Calculations on barium pentatitanate in P2₁/c, monoclinic with DFT-PBEsol yield a static dielectric constant ε_0 of 51.4. Experimentally, BaTi5O11 (P21/c) has a static permittivity of 41 (ceramic, microwave frequency, hot pressed at 1050 C).